## LaCu2Ga3 [P6/mmm], +1.6% biaxial strain in the (10-10) plane
r2SCAN+SOC results
calculated band gap: 0.00 eV

## ZnSiAsSb [Cc, No. 9]
HSE06 results
volume: 24.5 Å³ per atom

## WCr<sub>5</sub> [C2/m, No. 12]
PBEsol results
lowest optical phonon at the zone centre (negative if imaginary): 159.0 cm⁻¹

## VNbN [P31m, No. 157]
optB88-vdW results
density of states within about 0.2 eV of the Fermi level: 0.479 states/eV per atom